At the GGA-PBEsol level, VNbO4 (space group P-421m) shows a D(E) averaged from about 0.4 eV below to about 0.4 eV above E_F of 0.380 states/eV per atom, a spin polarisation in the vicinity of the Fermi level of 77.43 % and a maximum local spin moment of 1.613 μB. According to LDA, rhombohedral tin germanide (Sn₃Ge₄) (space group R3̄m, no. 166) has a D(E) averaged from about 0.4 eV below to about 0.4 eV above E_F of 0.051 states/eV per atom. According to r2SCAN+SOC, Cd substituting for Si in Ta2Si (space group I4/mcm) (1 in 8) has a D(E) averaged from about 0.4 eV below to about 0.4 eV above E_F of 0.519 states/eV per atom. According to r²SCAN, a neutral gallium self-interstitial in triclinic YAu₃Ga₂ intermetallic (space group P1̄, no. 2) (supercell of 24 atoms) has a D(E) averaged from about 0.4 eV below to about 0.4 eV above E_F of 0.318 states/eV per atom. According to r2SCAN+rVV10, Cu substituting for Sn in Ti2Sn (space group P63/mmc) (1 in 12) has a D(E) averaged from about 0.4 eV below to about 0.4 eV above E_F of 0.866 states/eV per atom. According to r²SCAN, tetragonal Si₄CSn₃ (space group P4̄m2, no. 115) has a D(E) averaged from about 0.4 eV below to about 0.4 eV above E_F of 0.222 states/eV per atom. According to HSE06, a lead atom occupying a silver lattice site in orthorhombic La₄Pt₃Ag intermetallic (space group Pmm2, no. 25) (substituted fraction x = 1/4) has a D(E) averaged from about 0.4 eV below to about 0.4 eV above E_F of 0.618 states/eV per atom. At the TASK level, orthorhombic Mg₁₂Ag₂AlGa intermetallic (space group Cmmm, no. 65) shows a D(E) averaged from about 0.4 eV below to about 0.4 eV above E_F of 0.314 states/eV per atom. According to vdW-DF3-opt1, a neutral tin-on-titanium antisite defect in trigonal Zr₃TiC₂Sn₂ (space group P3m1, no. 156) (supercell of 32 atoms) has a D(E) averaged from about 0.4 eV below to about 0.4 eV above E_F of 0.429 states/eV per atom. According to GGA-PBEsol, an antimony atom occupying a germanium lattice site in monoclinic Sc₃GeTe₂ (space group C2/c, no. 15) (substituted fraction x = 1/6) has a D(E) averaged from about 0.4 eV below to about 0.4 eV above E_F of 0.424 states/eV per atom. According to GGA-PBEsol, a neutral Au-on-Sn antisite (next to 4 Au, 3 Sb and 3 Sn) in Au2InSn2Sb (space group R3m) (24-atom cell) has a D(E) averaged from about 0.4 eV below to about 0.4 eV above E_F of 0.387 states/eV per atom. According to GGA-PBEsol, a neutral nitrogen interstitial defect in orthorhombic AuCu₁₄Zn intermetallic (space group Amm2, no. 38) (supercell of 48 atoms) has a D(E) averaged from about 0.4 eV below to about 0.4 eV above E_F of 0.294 states/eV per atom. At the HSE12s level, Cl substituting for N (site 3 of 4) in Ta3W3C2N4 (space group P3m1) (1 in 16) shows a D(E) averaged from about 0.4 eV below to about 0.4 eV above E_F of 0.199 states/eV per atom. At the r²SCAN level, a neutral palladium vacancy (next to 8 Pd and 4 Zr) in tetragonal ZrPd₆Ga intermetallic (space group P4/mmm, no. 123) (supercell of 32 atoms) shows a D(E) averaged from about 0.4 eV below to about 0.4 eV above E_F of 0.368 states/eV per atom. According to r²SCAN, a nitrogen atom occupying an oxygen lattice site (site 3 of 3) in monoclinic Ba₆O₅F (space group C2/m, no. 12) (substituted fraction x = 1/15) has a D(E) averaged from about 0.4 eV below to about 0.4 eV above E_F of 0.153 states/eV per atom. At the r2SCAN+SOC level, orthorhombic Ag₅Cu intermetallic (space group Amm2, no. 38) shows a D(E) averaged from about 0.4 eV below to about 0.4 eV above E_F of 0.269 states/eV per atom. At the r²SCAN level, an arsenic atom occupying a germanium lattice site (next to 3 Ge and 1 Sn) in monoclinic tin germanide (Sn₃Ge₂) (space group Cm, no. 8) (substituted fraction x = 1/12) shows a D(E) averaged from about 0.4 eV below to about 0.4 eV above E_F of 0.113 states/eV per atom. At the HSE06 level, triclinic Y₇Sc₇Te₂Se₁₂ (space group P1, no. 1) (closely spaced dopants) shows a D(E) averaged from about 0.4 eV below to about 0.4 eV above E_F of 0.469 states/eV per atom. At the BEEF-vdW level, Fe substituting for Rh (site 1 of 2) in MoRh2 (space group Pnma) (1 in 16) shows a D(E) averaged from about 0.4 eV below to about 0.4 eV above E_F of 0.732 states/eV per atom. At the vdW-DF-C09 level, a gallium atom occupying a zinc lattice site in tetragonal silver zinc manganese sulfide (AgZn₂MnS₄) (space group I4̄2m, no. 121) (substituted fraction x = 1/8) shows a D(E) averaged from about 0.4 eV below to about 0.4 eV above E_F of 0.277 states/eV per atom, a spin polarisation in the vicinity of the Fermi level of 97.99 %, a net spin magnetisation per cell of 17 μB and a maximum local spin moment of 3.954 μB. According to GGA-PBEsol, a chlorine atom occupying a boron lattice site (site 2 of 3) in tetragonal yttrium tetraboride (space group P4/mbm, no. 127) (substituted fraction x = 1/32) has a D(E) averaged from about 0.4 eV below to about 0.4 eV above E_F of 0.161 states/eV per atom. According to r²SCAN, a neutral Sb-on-Ir antisite (4-fold site) in Sr2MgIr3Sb4 (space group P-4m2) (30-atom cell) has a D(E) averaged from about 0.4 eV below to about 0.4 eV above E_F of 0.371 states/eV per atom. According to r2SCAN+SOC, a neutral Rh-on-Nb antisite in NbRh5Si (space group P4/mmm) (28-atom cell) has a D(E) averaged from about 0.4 eV below to about 0.4 eV above E_F of 0.822 states/eV per atom. According to HSE06, an indium atom occupying a tin lattice site in trigonal YNiSn intermetallic (space group P31m, no. 157) (substituted fraction x = 1/9) has a D(E) averaged from about 0.4 eV below to about 0.4 eV above E_F of 0.349 states/eV per atom. According to HSE12, an indium atom occupying a tin lattice site (4-fold site) in orthorhombic La₂Cu₄AlSn₃ intermetallic (space group C222, no. 21) (substituted fraction x = 1/9) has a D(E) averaged from about 0.4 eV below to about 0.4 eV above E_F of 0.307 states/eV per atom. At the HISS level, a neutral magnesium vacancy in rhombohedral MgGa₅ intermetallic (space group R32, no. 155) (supercell of 24 atoms) shows a D(E) averaged from about 0.4 eV below to about 0.4 eV above E_F of 0.313 states/eV per atom. According to GGA-PBEsol, a scandium atom occupying a tantalum lattice site in tetragonal TaW intermetallic (space group P4/nmm, no. 129) (substituted fraction x = 1/16) has a D(E) averaged from about 0.4 eV below to about 0.4 eV above E_F of 0.765 states/eV per atom. According to GGA-PBEsol, TaMoSiC3 (space group Cm) has a D(E) averaged from about 0.4 eV below to about 0.4 eV above E_F of 0.479 states/eV per atom, an arithmetic mean of the Voigt and Reuss shear moduli of 70.96 GPa, an E_Hill of 192.5 GPa, an isotropic Poisson ratio (VRH) of 0.356, a v_L (polycrystal) of 6.419 km s⁻¹ and a S-wave velocity of the polycrystalline material of 3.032 km s⁻¹. At the HSE06 level, Cd substituting for Ag in AgCuAu2Sn2 (space group C2/m) (1 in 6) shows a D(E) averaged from about 0.4 eV below to about 0.4 eV above E_F of 0.275 states/eV per atom. At the r²SCAN level, a neutral nickel-on-zirconium antisite defect in trigonal Zr₃PtNi₂Zn₃ intermetallic (space group P31m, no. 157) (supercell of 27 atoms) shows a D(E) averaged from about 0.4 eV below to about 0.4 eV above E_F of 0.664 states/eV per atom. At the HSE06 level, a neutral platinum-on-nickel antisite defect in rhombohedral cobalt platinum nickel silicide (CoPtNiSi₃) (space group R3m, no. 160) (supercell of 24 atoms) shows a D(E) averaged from about 0.4 eV below to about 0.4 eV above E_F of 0.360 states/eV per atom. At the LDA level, trigonal zirconium iridium telluride (Zr₆IrTe₂) (space group P31m, no. 157) shows a D(E) averaged from about 0.4 eV below to about 0.4 eV above E_F of 0.736 states/eV per atom.